[r2SCAN with a full core hole] amorphous In-Ga-Zn oxide (In:Ga:Zn = 1:3:6), O atom (neighbours Ga at 1.81 Å (which has 4 O), Zn at 1.92 Å (5 O), Zn at 1.94 Å (4 O)), defect-free, quenched sample 6, 1 eV broadening, energy scale calibrated to ZnO's measured peak (remark: such values missed their lab check; a learned potential made the glass): O K-edge onset energy (σ = 0.25 Mb) = 532.15 eV, centroid energy of the O K-edge absorption spectrum between 528 and 548 eV = 538.73 eV, E_peak (O K-edge XAS, peak 1 of 3) = 534.9 eV, E_peak (O K-edge XAS, 2nd of 3 peaks) = 536.9 eV, position of the 3rd of 3 oxygen K-edge X-ray absorption peaks = 542.9 eV
[HSE06 at r2SCAN's lattice] 4H-SiC (P63mc), P on C's site next to a vacancy of C, 4H polytype, charge -1, C1 symmetry, atom: the defect's P, with 4 Si as neighbours (remark: the structure may be metastable in r2SCAN): highest local vibrational mode (LVM) frequency with only this atom allowed to move = 470 cm⁻¹